r²SCAN predicts that rhombohedral Ba₃ScIrO₆ (R3̄c) (at T = 300 K) has a frequency below which phonons contribute 50% of κL of 65 cm^-1 and a frequency below which phonons contribute 90% of κL of 169 cm^-1.

r2SCAN+rVV10 predicts that tetragonal ordered SrSe₀.₈S₀.₂ (I4/mmm) (at T = 600 K) has a frequency below which phonons contribute 50% of κL of 65 cm^-1 and a frequency below which phonons contribute 90% of κL of 119 cm^-1.